Sc at the fcc Rh Σ5 (210)[001] symmetric tilt GB (substitutional at the most open Rh site, one solute per 0.81 nm²) was studied in r²SCAN (remark: this method missed its lab check), where its segregation energy from a substitutional site in bulk Rh (negative if bound) equals -0.55 eV.